Relaxed structures from a DFT study of a Ga vacancy near the interface of HfO2 on GaN(0001)

They can include metastable forms and reference structures, such as a clean host or a free molecule. Learned potentials proposed many of the starting structures, and made any amorphous part.

A periodic cell (Ga74H4Hf36N75O73, charge +4, net moment 1 μB), relaxed in HSE06:
262
Lattice="11.4785 0 0 -0.4415 11.47 0 0.3635 -0.1144 23.3649" pbc="T T T"
N 6.717 0.432 0.087
N 8.914 2.604 0.059
N 5.765 3.427 0.065
N 2.55 4.012 0.124
N 10.938 4.731 0.134
N 10.258 7.87 0.109
N 0.984 10.269 0.14
N 0.566 1.631 0.157
N 4.857 6.419 0.172
N 1.833 7.042 0.24
N 7.004 8.644 0.235
N 4.156 9.359 0.236
N 3.642 1.014 0.331
N 7.993 5.657 0.293
N 9.323 10.937 0.331
Ga 4.354 4.593 0.734
Ga 0.542 8.45 0.725
Ga 8.827 9.081 0.719
Ga 2.789 10.626 0.748
Ga 8.477 0.855 0.797
Ga 5.38 1.657 0.831
Ga 10.691 2.928 0.794
Ga 7.539 3.805 0.77
Ga 1.217 5.259 0.817
Ga 9.815 6.111 0.837
Ga 5.843 10.1 0.849
Ga 2.227 2.233 0.904
Ga 6.627 6.868 0.973
Ga 3.547 7.639 0.955
Ga -0.349 11.424 0.965
N 4.406 4.58 2.745
N 8.866 9.14 2.739
N 8.449 0.766 2.761
N 5.358 1.554 2.779
N 2.244 2.273 2.844
N 10.646 3.015 2.793
N 7.547 3.823 2.755
N 1.316 5.303 2.78
N 9.756 6.102 2.812
N 0.493 8.402 2.75
N 5.815 9.986 2.808
N 2.718 10.694 2.753
N 6.643 6.863 2.878
N 3.557 7.635 2.881
N 11.08 11.432 2.874
Ga 6.688 0.293 3.416
Ga 3.595 1.005 3.394
Ga 8.87 2.543 3.401
Ga 5.77 3.34 3.384
Ga 2.657 4.069 3.434
Ga 11.058 4.798 3.445
Ga 7.991 5.584 3.435
Ga 4.874 6.327 3.426
Ga 1.764 7.075 3.359
Ga 10.194 7.897 3.37
Ga 7.115 8.673 3.414
Ga 4.044 9.453 3.378
Ga 0.968 10.174 3.381
Ga 9.289 10.919 3.403
Ga 0.474 1.76 3.453
N 5.76 3.317 5.35
N 6.667 0.246 5.372
N 3.578 1.003 5.36
N 0.46 1.749 5.407
N 8.846 2.522 5.372
N 2.644 4.075 5.418
N 11.063 4.817 5.441
N 7.964 5.592 5.403
N 4.87 6.35 5.401
N 1.781 7.052 5.365
N 10.207 7.887 5.4
N 7.11 8.644 5.395
N 4.02 9.424 5.358
N 0.939 10.172 5.375
N 9.295 10.914 5.376
Ga 3.538 7.639 5.812
Ga 0.515 8.378 5.804
Ga 8.429 0.731 6.004
Ga 5.346 1.525 5.969
Ga 2.234 2.262 5.979
Ga 10.603 3.016 6.012
Ga 7.523 3.793 5.997
Ga 4.426 4.558 5.99
Ga 9.729 6.1 5.996
Ga 6.633 6.869 6.012
Ga 8.87 9.149 6.027
Ga 5.787 9.932 5.973
Ga 2.705 10.699 5.967
Ga 11.055 11.43 5.979
Ga 1.33 5.314 6.164
N 5.357 1.503 7.923
N 2.228 2.209 7.934
N 4.408 4.556 7.941
N 3.31 7.662 7.906
N 1.053 8.252 7.944
N 5.758 9.907 7.94
N 2.702 10.682 7.934
N 8.429 0.674 7.968
N 10.561 2.967 7.979
N 7.502 3.77 7.964
N 9.665 6.088 7.968
N 6.538 6.872 7.997
N 8.875 9.119 8.014
N 11.053 11.391 7.951
N 1.273 5.211 8.21
N 2.101 7.773 8.331
Ga 3.605 1.017 8.534
Ga 6.663 0.228 8.596
Ga 0.46 1.743 8.582
Ga 8.804 2.458 8.594
Ga 5.73 3.277 8.595
Ga 2.691 3.964 8.569
Ga 10.92 4.757 8.576
Ga 7.875 5.548 8.592
Ga 7.046 8.657 8.637
Ga 4.812 6.266 8.662
Ga 4.051 9.557 8.66
Ga 0.979 10.36 8.652
Ga 9.308 10.909 8.684
Ga 9.883 7.744 8.818
N 3.589 0.975 10.44
Ga 1.297 5.361 10.407
N 6.645 0.194 10.536
N 0.489 1.742 10.539
N 5.69 3.287 10.534
N 7.883 5.57 10.536
N 0.895 10.155 10.528
N 8.813 2.46 10.555
N 2.684 4.063 10.57
N 10.937 4.849 10.599
N 4.755 6.331 10.581
N 7.063 8.679 10.572
N 3.964 9.379 10.565
N 9.329 10.913 10.646
N 10.133 7.82 10.694
Ga 2.295 2.241 11.1
Ga 10.602 3.007 11.071
Ga 7.462 3.747 11.076
Ga 6.583 6.893 11.097
Ga 2.671 10.721 11.144
Ga 8.381 0.664 11.222
Ga 5.332 1.487 11.165
O 1.68 7.024 11.218
Ga 0.356 8.48 11.249
Ga 11.521 -0.009 11.312
Ga 3.559 7.643 11.272
Ga 5.741 9.948 11.306
Ga 4.413 4.517 11.371
Ga 9.573 6.036 11.401
Ga 8.789 9.167 11.394
O 2.498 2.029 12.912
O 10.558 2.781 12.91
O 7.49 3.637 12.929
O 6.41 6.934 12.911
H 8.822 9.174 12.942
O 2.618 10.854 12.932
O 5.369 1.31 12.954
O 0.372 0.084 13.143
O 8.305 0.601 13.138
O 3.463 7.738 13.117
O 0.578 8.709 13.064
O 5.676 9.932 13.143
O 4.655 4.461 13.211
O 9.006 6.089 13.178
Hf 8.818 2.451 13.949
Hf 1.6 7.149 13.89
Hf 0.746 2.043 13.958
Hf 3.925 0.877 14.137
Hf 6.821 5.275 14.061
Hf 5.224 8.118 14.218
Hf 1.21 10.282 14.372
O 0.071 5.971 14.49
O 1.578 3.688 14.684
Hf 6.977 11.049 14.738
O 5.197 6.243 14.877
O 6.934 8.96 14.966
O 8.896 4.134 15.068
Hf 9.609 6.169 15.097
Hf 4.038 4.515 15.2
O 1.808 0.973 15.28
O 2.603 6.023 15.29
O 3.006 10.621 15.298
O 10.445 1.844 15.354
O 1.515 8.332 15.419
O 5.646 0.344 15.542
O 7.813 1.677 15.597
O 4.103 2.397 15.616
O 6.053 4.08 15.688
O 7.656 6.358 15.71
O -0.114 10.159 15.848
O 8.618 10.653 15.933
O 4.288 8.458 16.091
Hf 0.864 4.823 16.162
O 9.803 7.877 16.306
Hf 10.748 0.174 16.678
Hf 6.08 2.149 16.747
Hf 7.861 8.714 16.701
O 10.229 5.143 16.806
Hf 9.439 3.123 16.924
Hf 4.253 10.402 16.87
O 2.644 4.157 17.001
Hf 2.978 7.177 16.997
Hf 2.526 2.006 17.11
O 4.565 5.627 17.143
O 6.319 10.118 17.104
Hf 0.08 8.608 17.231
O 0.182 3.31 17.287
O 0.879 6.539 17.317
Hf 6.667 5.454 17.414
O 7.561 3.499 17.565
O 3.579 0.433 17.844
O 0.928 0.969 17.753
O 2.095 8.889 17.89
O 9.843 1.451 18.037
O 6.749 7.472 17.955
O 4.454 2.733 18.203
O 10.601 10.178 18.185
O 6.182 0.841 18.326
O 8.524 5.957 18.658
O 8.221 9.444 18.686
Hf 3.758 4.611 18.801
Hf 10.468 5.759 18.777
O 4.494 9.8 18.853
O 3.118 6.642 18.978
Hf 11.572 2.25 19.144
O 10.872 7.7 19.106
O 5.815 4.876 19.224
Hf 6.449 10.5 19.154
O 2.065 3.088 19.277
O 10.189 3.812 19.388
Hf 4.428 1.041 19.69
Hf 2.926 8.868 19.748
Hf 7.803 7.548 19.784
Hf 9.705 10.421 19.95
O 11.45 0.546 20.314
O 8.435 0.111 20.406
O 6.465 8.924 20.523
O 2.479 10.645 20.474
O 5.637 2.434 20.716
O 5.829 0.003 20.756
O 10.072 5.916 20.948
O 9.131 8.611 20.906
O 3.899 4.638 20.956
O 1.341 5.207 20.986
O 1.5 7.899 20.957
Hf 6.146 4.351 21.138
O 4.084 7.834 21.087
O 2.908 1.526 21.162
O 11.614 2.865 21.212
O 7.99 3.429 21.196
O 6.861 6.41 21.229
Hf 10.959 7.791 21.297
O 11.203 9.83 21.252
Hf 7.203 1.296 21.489
Hf 2.088 3.377 21.459
Hf 1.477 -0.087 21.59
Hf 10.001 3.967 21.559
Hf 2.727 6.418 21.594
Hf 5.775 8.025 22.138
H 3.959 1.01 22.682
H 8.242 5.774 22.668
H 9.782 10.84 22.686

A periodic cell (Ga74H4Hf36N75O73, charge +4, net moment 1 μB), relaxed in HSE06:
262
Lattice="11.4785 0 0 -0.4415 11.47 0 0.3635 -0.1144 23.3649" pbc="T T T"
N 8.901 2.589 0.05
N 6.713 0.424 0.095
N 0.559 1.612 0.143
N 5.765 3.413 0.062
N 2.547 4.004 0.119
N 10.929 4.725 0.126
N 10.252 7.868 0.104
N 0.982 10.265 0.141
N 4.857 6.412 0.161
N 1.829 7.039 0.228
N 6.999 8.638 0.241
N 4.153 9.352 0.236
N 3.639 1.003 0.329
N 7.983 5.651 0.292
N 9.316 10.929 0.338
Ga 4.354 4.585 0.725
Ga 0.537 8.447 0.721
Ga 8.821 9.075 0.725
Ga 8.47 0.844 0.807
Ga 5.375 1.646 0.838
Ga 10.681 2.913 0.776
Ga 7.537 3.797 0.771
Ga 1.212 5.257 0.803
Ga 9.806 6.11 0.828
Ga 2.784 10.616 0.754
Ga 2.22 2.221 0.89
Ga 3.545 7.631 0.947
Ga 5.837 10.093 0.857
Ga 6.619 6.862 0.978
Ga -0.354 11.41 0.97
N 4.408 4.577 2.735
N 0.481 8.399 2.737
N 8.859 9.132 2.743
N 8.441 0.757 2.77
N 5.35 1.546 2.785
N 2.235 2.259 2.829
N 10.638 2.997 2.774
N 7.543 3.815 2.757
N 1.309 5.299 2.768
N 9.743 6.099 2.799
N 5.806 9.976 2.816
N 2.712 10.683 2.76
N 6.631 6.857 2.885
N 3.55 7.627 2.874
N 11.075 11.424 2.878
Ga 1.753 7.079 3.343
Ga 6.679 0.283 3.425
Ga 3.586 0.997 3.397
Ga 8.865 2.533 3.404
Ga 5.766 3.334 3.386
Ga 2.658 4.055 3.4
Ga 11.039 4.785 3.409
Ga 7.983 5.579 3.438
Ga 4.861 6.323 3.433
Ga 10.189 7.889 3.372
Ga 7.109 8.666 3.424
Ga 4.036 9.441 3.387
Ga 0.96 10.162 3.389
Ga 9.284 10.91 3.409
Ga 0.468 1.753 3.451
N 1.762 7.065 5.342
N 6.657 0.234 5.38
N 3.568 0.999 5.364
N 0.457 1.745 5.409
N 8.842 2.515 5.38
N 5.753 3.314 5.354
N 2.652 4.058 5.373
N 11.037 4.801 5.392
N 7.953 5.589 5.406
N 4.846 6.351 5.419
N 10.199 7.874 5.396
N 7.104 8.638 5.403
N 4.008 9.409 5.374
N 0.931 10.158 5.381
N 9.291 10.906 5.378
Ga 3.505 7.635 5.829
Ga 0.496 8.373 5.847
Ga 8.423 0.72 6.006
Ga 5.339 1.519 5.973
Ga 2.23 2.264 5.98
Ga 10.601 3.014 6.014
Ga 7.518 3.79 6.002
Ga 4.415 4.551 5.992
Ga 1.319 5.298 6.028
Ga 9.724 6.087 5.997
Ga 6.62 6.865 6.021
Ga 8.869 9.139 6.036
Ga 5.778 9.918 5.99
Ga 2.694 10.694 5.973
Ga 11.051 11.422 5.984
N 5.352 1.499 7.926
N 2.224 2.25 7.946
N 4.397 4.552 7.949
N 2.692 10.695 7.932
N 8.426 0.666 7.97
N 10.587 2.987 7.994
N 7.504 3.776 7.969
N 1.274 5.215 8.013
N 9.681 6.082 7.972
N 6.519 6.866 8.002
N 3.13 7.63 8.012
N 8.915 9.093 8.017
N 5.736 9.872 7.953
N 11.068 11.373 7.954
N 0.862 8.186 8.05
N 1.875 7.44 8.338
Ga 3.593 1.018 8.53
Ga 6.648 0.203 8.591
Ga 0.468 1.718 8.577
Ga 8.807 2.46 8.583
Ga 5.73 3.276 8.591
Ga 2.673 4.015 8.583
Ga 10.954 4.79 8.589
Ga 7.89 5.566 8.588
Ga 7.078 8.641 8.631
Ga 3.988 9.492 8.63
Ga 0.976 10.243 8.606
Ga 4.767 6.278 8.655
Ga 10.112 7.766 8.741
Ga 9.316 10.894 8.67
N 3.592 0.964 10.438
N 6.643 0.182 10.531
N 0.491 1.731 10.536
N 8.802 2.451 10.547
N 5.685 3.281 10.533
N 7.882 5.563 10.534
N 0.898 10.128 10.518
N 2.67 4.06 10.593
N 10.939 4.834 10.622
N 4.747 6.32 10.586
N 7.066 8.67 10.566
N 3.954 9.356 10.557
N 9.333 10.907 10.636
N 10.156 7.808 10.675
Ga 1.267 5.261 10.799
Ga 2.297 2.204 11.101
Ga 10.583 2.969 11.06
Ga 7.459 3.744 11.07
Ga 6.582 6.889 11.088
Ga 2.666 10.704 11.134
Ga 8.38 0.648 11.212
Ga 5.336 1.475 11.159
Ga 11.528 -0.028 11.299
Ga 3.578 7.637 11.304
Ga 0.338 8.486 11.292
Ga 5.74 9.934 11.29
Ga 4.433 4.514 11.38
Ga 9.553 6.065 11.391
O 1.67 6.977 11.379
Ga 8.8 9.149 11.363
O 2.504 2.045 12.913
O 10.557 2.79 12.901
O 7.488 3.647 12.924
O 6.412 6.936 12.906
H 8.843 9.161 12.914
O 2.623 10.868 12.925
O 5.383 1.318 12.951
O 0.381 0.097 13.132
O 8.313 0.611 13.13
O 3.483 7.771 13.142
O 0.575 8.741 13.097
O 5.688 9.932 13.133
O 4.64 4.469 13.215
O 9.006 6.101 13.176
Hf 8.818 2.465 13.942
Hf 1.617 7.184 13.908
Hf 0.743 2.05 13.956
Hf 3.936 0.891 14.13
Hf 6.843 5.288 14.065
Hf 5.246 8.13 14.226
Hf 1.219 10.311 14.381
O 0.081 6.004 14.481
O 1.547 3.719 14.649
Hf 6.987 11.062 14.725
O 5.214 6.252 14.881
O 6.95 8.979 14.967
O 8.899 4.154 15.055
Hf 9.62 6.196 15.093
Hf 4.053 4.532 15.207
O 1.818 0.992 15.276
O 10.45 1.859 15.348
O 2.611 6.04 15.299
O 3.022 10.642 15.299
O 1.527 8.361 15.445
O 5.664 0.354 15.54
O 7.822 1.695 15.59
O 4.114 2.408 15.612
O 6.065 4.093 15.689
O 7.668 6.376 15.711
O -0.111 10.183 15.85
O 8.619 10.674 15.934
O 4.299 8.471 16.099
Hf 0.87 4.838 16.154
O 9.811 7.9 16.303
Hf 10.744 0.191 16.681
Hf 6.091 2.16 16.748
Hf 7.868 8.732 16.709
O 10.232 5.165 16.794
Hf 9.445 3.144 16.913
Hf 4.269 10.417 16.873
O 2.649 4.158 16.983
Hf 2.981 7.197 17.007
Hf 2.542 2.01 17.113
O 4.57 5.64 17.144
O 6.327 10.123 17.117
Hf 0.085 8.631 17.235
O 0.177 3.336 17.284
O 0.878 6.551 17.321
Hf 6.677 5.468 17.417
O 7.57 3.513 17.564
O 0.93 0.991 17.744
O 3.585 0.439 17.85
O 2.096 8.903 17.905
O 9.846 1.475 18.034
O 6.758 7.484 17.959
O 4.46 2.741 18.2
O 10.604 10.2 18.186
O 6.186 0.849 18.324
O 8.534 5.969 18.65
O 8.23 9.458 18.693
Hf 3.762 4.619 18.795
Hf 10.482 5.777 18.768
O 4.499 9.823 18.861
O 3.118 6.646 18.983
Hf 11.576 2.268 19.139
O 10.864 7.721 19.104
O 5.819 4.884 19.222
Hf 6.457 10.512 19.166
O 2.069 3.104 19.266
O 10.199 3.834 19.39
Hf 4.438 1.046 19.697
Hf 7.82 7.557 19.787
Hf 2.929 8.898 19.76
Hf 9.71 10.44 19.955
O 11.459 0.561 20.307
O 8.441 0.129 20.413
O 6.473 8.929 20.524
O 2.489 10.667 20.492
O 5.647 2.444 20.713
O 5.84 0.016 20.765
O 10.068 5.937 20.941
O 9.134 8.631 20.915
O 3.896 4.649 20.95
O 1.333 5.221 20.979
O 1.498 7.917 20.951
Hf 6.15 4.362 21.137
O 4.086 7.848 21.084
O 2.913 1.545 21.157
O 11.62 2.876 21.208
O 7.995 3.451 21.196
O 6.868 6.417 21.223
Hf 10.958 7.807 21.298
O 11.205 9.848 21.258
Hf 7.212 1.314 21.506
Hf 2.094 3.391 21.45
Hf 1.473 -0.065 21.601
Hf 10.008 3.987 21.55
Hf 2.723 6.431 21.576
Hf 5.779 8.027 22.136
H 3.969 0.993 22.68
H 8.225 5.766 22.668
H 9.773 10.833 22.693

A periodic cell (Ga74H4Hf36N75O73, charge +3), relaxed in HSE06:
262
Lattice="11.4785 0 0 -0.4415 11.47 0 0.3635 -0.1144 23.3649" pbc="T T T"
N 6.715 0.429 0.089
N 8.91 2.598 0.058
N 5.764 3.423 0.066
N 2.55 4.009 0.118
N 10.93 4.728 0.131
N 10.254 7.867 0.105
N 0.984 10.266 0.134
N 0.565 1.626 0.155
N 4.854 6.416 0.164
N 1.828 7.038 0.234
N 7.003 8.641 0.238
N 4.154 9.356 0.228
N 3.641 1.01 0.332
N 7.988 5.657 0.3
N 9.32 10.931 0.335
Ga 4.354 4.592 0.741
Ga 0.537 8.447 0.732
Ga 8.827 9.076 0.733
Ga 8.475 0.849 0.804
Ga 5.378 1.653 0.838
Ga 10.687 2.923 0.797
Ga 7.538 3.803 0.776
Ga 1.213 5.255 0.816
Ga 9.812 6.111 0.847
Ga 2.785 10.621 0.757
Ga 2.226 2.23 0.905
Ga 5.838 10.095 0.857
Ga 6.62 6.866 0.983
Ga 3.542 7.636 0.956
Ga -0.348 11.417 0.969
N 4.403 4.584 2.749
N 0.491 8.399 2.735
N 8.868 9.132 2.747
N 8.445 0.761 2.765
N 5.355 1.553 2.783
N 2.242 2.27 2.842
N 10.642 3.008 2.791
N 7.544 3.822 2.758
N 1.311 5.296 2.769
N 9.754 6.103 2.818
N 5.809 9.98 2.812
N 2.715 10.687 2.753
N 6.633 6.861 2.886
N 3.549 7.633 2.871
N 11.081 11.425 2.874
Ga 6.682 0.287 3.425
Ga 3.591 0.997 3.4
Ga 8.866 2.539 3.407
Ga 5.765 3.342 3.392
Ga 2.652 4.067 3.437
Ga 11.056 4.793 3.449
Ga 7.988 5.586 3.444
Ga 1.754 7.071 3.371
Ga 10.208 7.897 3.399
Ga 7.114 8.671 3.426
Ga 4.036 9.442 3.397
Ga 0.965 10.158 3.401
Ga 9.29 10.914 3.41
Ga 0.472 1.752 3.456
Ga 4.858 6.336 3.45
N 1.765 7.032 5.332
N 6.66 0.24 5.377
N 3.577 1 5.362
N 0.459 1.741 5.407
N 8.84 2.518 5.376
N 5.756 3.322 5.356
N 2.641 4.069 5.417
N 11.057 4.806 5.439
N 7.96 5.597 5.407
N 4.847 6.366 5.42
N 10.23 7.888 5.41
N 7.113 8.645 5.401
N 4.012 9.414 5.364
N 0.942 10.16 5.373
N 9.296 10.913 5.377
Ga 3.484 7.644 5.89
Ga 0.551 8.365 5.928
Ga 8.426 0.723 6.008
Ga 5.343 1.526 5.975
Ga 2.232 2.258 5.982
Ga 10.601 3.007 6.015
Ga 7.522 3.798 6.004
Ga 4.419 4.567 5.996
Ga 9.733 6.105 6
Ga 6.619 6.873 6.02
Ga 8.883 9.14 6.033
Ga 5.777 9.922 5.984
Ga 2.7 10.694 5.979
Ga 11.064 11.415 5.982
Ga 1.326 5.318 6.159
N 5.354 1.51 7.928
N 2.229 2.206 7.935
N 4.4 4.573 7.946
N 3.189 7.685 7.904
N 0.933 8.261 7.935
N 5.75 9.889 7.949
N 2.698 10.681 7.943
N 8.421 0.666 7.97
N 10.56 2.948 7.98
N 7.506 3.782 7.97
N 9.68 6.096 7.968
N 6.524 6.877 8
N 8.909 9.105 8.015
N 11.064 11.376 7.954
N 1.263 5.196 8.208
Ga 3.599 1.002 8.534
N 2.006 7.793 8.517
Ga 6.649 0.215 8.593
Ga 0.466 1.72 8.579
Ga 8.798 2.454 8.59
Ga 5.727 3.294 8.592
Ga 2.686 3.962 8.566
Ga 10.913 4.745 8.568
Ga 7.887 5.577 8.588
Ga 4.756 6.316 8.645
Ga 7.079 8.65 8.629
Ga 4.021 9.505 8.649
Ga 0.965 10.265 8.633
Ga 9.316 10.901 8.671
Ga 10.086 7.779 8.751
N 3.593 0.979 10.443
Ga 1.294 5.371 10.402
N 6.645 0.195 10.535
N 0.492 1.739 10.54
N 5.69 3.293 10.533
N 7.879 5.576 10.534
N 0.901 10.149 10.535
N 8.812 2.46 10.555
N 2.68 4.067 10.568
N 10.934 4.846 10.592
N 4.739 6.341 10.577
N 7.069 8.681 10.567
N 3.966 9.378 10.571
N 9.335 10.914 10.637
N 10.16 7.819 10.673
Ga 2.297 2.243 11.094
Ga 10.606 3.007 11.061
Ga 7.464 3.754 11.065
Ga 6.573 6.898 11.078
Ga 2.671 10.721 11.134
Ga 8.386 0.659 11.207
Ga 5.335 1.49 11.16
Ga 11.531 -0.018 11.303
Ga 3.54 7.648 11.271
Ga 0.366 8.476 11.261
Ga 5.743 9.945 11.293
Ga 4.41 4.527 11.358
Ga 9.576 6.053 11.374
O 1.664 6.976 11.353
Ga 8.808 9.154 11.363
O 2.505 2.033 12.91
O 10.563 2.783 12.906
O 7.49 3.643 12.924
O 6.409 6.943 12.9
H 8.841 9.165 12.915
O 2.623 10.859 12.929
O 5.377 1.318 12.954
O 0.379 0.084 13.142
O 8.313 0.603 13.129
O 3.474 7.765 13.126
O 0.573 8.718 13.082
O 5.694 9.943 13.14
O 4.656 4.471 13.205
O 9.009 6.095 13.167
Hf 0.75 2.038 13.948
Hf 8.821 2.457 13.932
Hf 1.605 7.142 13.858
Hf 6.823 5.286 14.044
Hf 3.928 0.88 14.127
Hf 5.232 8.126 14.209
Hf 1.22 10.277 14.369
O 0.075 5.972 14.486
O 1.577 3.685 14.682
Hf 6.98 11.053 14.716
O 5.202 6.251 14.873
O 6.941 8.967 14.966
O 8.915 4.136 15.057
Hf 9.612 6.173 15.081
Hf 4.044 4.519 15.19
O 1.814 0.979 15.28
O 10.449 1.843 15.349
O 2.605 6.022 15.275
O 3.016 10.627 15.299
O 1.525 8.327 15.412
O 5.658 0.346 15.538
O 7.818 1.687 15.584
O 4.111 2.401 15.612
O 6.06 4.084 15.677
O 7.661 6.353 15.7
O -0.106 10.164 15.847
O 8.619 10.662 15.929
O 4.299 8.466 16.089
Hf 0.865 4.828 16.154
O 9.804 7.883 16.298
Hf 10.752 0.178 16.673
Hf 6.087 2.154 16.735
Hf 7.868 8.729 16.7
O 10.229 5.15 16.802
Hf 9.446 3.127 16.908
Hf 4.261 10.409 16.869
O 2.646 4.161 16.996
Hf 2.978 7.188 16.975
Hf 2.528 2.011 17.102
O 4.571 5.629 17.132
O 6.321 10.118 17.113
Hf 0.084 8.608 17.222
O 0.181 3.317 17.284
O 0.881 6.542 17.309
Hf 6.672 5.457 17.404
O 7.568 3.505 17.555
O 0.93 0.974 17.748
O 3.582 0.441 17.842
O 6.757 7.475 17.947
O 2.097 8.895 17.883
O 9.847 1.456 18.031
O 4.461 2.741 18.198
O 10.601 10.179 18.18
O 6.185 0.846 18.319
O 8.525 5.959 18.66
O 8.221 9.451 18.689
Hf 3.761 4.622 18.792
Hf 10.469 5.761 18.774
O 4.494 9.809 18.856
O 3.122 6.65 18.958
Hf 11.575 2.254 19.141
O 10.876 7.701 19.101
O 5.819 4.885 19.218
Hf 6.449 10.505 19.159
O 2.069 3.088 19.27
O 10.197 3.816 19.392
Hf 4.436 1.054 19.683
Hf 2.927 8.863 19.742
Hf 7.801 7.551 19.782
Hf 9.708 10.425 19.947
O 11.453 0.547 20.309
O 8.437 0.118 20.41
O 6.464 8.927 20.524
O 2.473 10.633 20.477
O 5.645 2.442 20.71
O 5.832 0.014 20.755
O 3.904 4.641 20.949
O 10.077 5.918 20.948
O 9.133 8.611 20.9
O 1.348 5.204 20.981
O 1.5 7.894 20.952
Hf 6.148 4.361 21.136
O 4.087 7.825 21.078
O 2.914 1.524 21.154
O 11.621 2.865 21.211
O 7.993 3.439 21.199
O 6.865 6.413 21.226
Hf 10.959 7.792 21.299
O 11.201 9.831 21.251
Hf 7.207 1.305 21.497
Hf 2.095 3.375 21.456
Hf 1.48 -0.091 21.592
Hf 10.009 3.971 21.564
Hf 2.728 6.418 21.599
Hf 5.772 8.027 22.144
H 3.964 1.002 22.683
H 8.239 5.773 22.675
H 9.776 10.832 22.69
